Calculated properties

Bi2ScGaO6 (space group R3) | DFT-HSE06 | enthalpy of formation: -1.93 eV per atom
SnAs (space group Pm-3m) | DFT-r2SCAN | enthalpy of formation: 0.32 eV per atom
SrTiN2 (space group P4/nmm) | DFT-r2SCAN | enthalpy of formation: -1.59 eV per atom
La2IrI (space group P-3m1) | r2SCAN+rVV10 | enthalpy of formation: -1.17 eV per atom